Compound  Symmetry  Theory  Result  measured
BiTlCa2Ba2  P4mm  r2SCAN  volumetric mass density 5.33 g/cc; E_hull (compound itself excluded from the hull) 6 meV per atom; atomization energy per atom 2.83 eV per atom; DOS(EF) 0.15 per eV per atom  -
GaAgGeSe4  I-4  r²SCAN+rVV10  volumetric mass density 5.29 g/cc; E_hull (compound itself excluded from the hull) 8 meV per atom; atomization energy per atom 3.44 eV per atom  GaAgGeSe4 (tetragonal, I-42d): density 5.389 g/cm³ (calculated from X-ray cell)
CrNaSe  P4/nmm  r²SCAN+rVV10  volumetric mass density 4.26 g/cc; E_hull (compound itself excluded from the hull) 188 meV per atom; atomization energy per atom 3.25 eV per atom  -
Rh2Os2Li  R-3m  r2SCAN  volumetric mass density 14.21 g/cc; atomization energy per atom 5.77 eV per atom; DOS(EF) 0.667 per eV per atom  -
CaPd2P2  I4/mmm  r²SCAN+rVV10  volumetric mass density 6.34 g/cc; E_hull (compound itself excluded from the hull) -13 meV per atom; atomization energy per atom 4.57 eV per atom; DOS(EF) 0.35 per eV per atom  -
ReHfSi  P-62m  r²SCAN+rVV10  volumetric mass density 13.99 g/cc; E_hull (compound itself excluded from the hull) -229 meV per atom; atomization energy per atom 7.35 eV per atom; DOS(EF) 0.22 per eV per atom  -
BeRa2F6  Fm-3m  r2SCAN  volumetric mass density 7.15 g/cc; E_hull (compound itself excluded from the hull) 128 meV per atom; atomization energy per atom 5.17 eV per atom  -
TlVO3  Cm  r²SCAN+rVV10  volumetric mass density 7.01 g/cc; E_hull (compound itself excluded from the hull) 74 meV per atom; atomization energy per atom 5.21 eV per atom  TlVO3 (Pbcm): density 6.09 g/cm³ (290 K)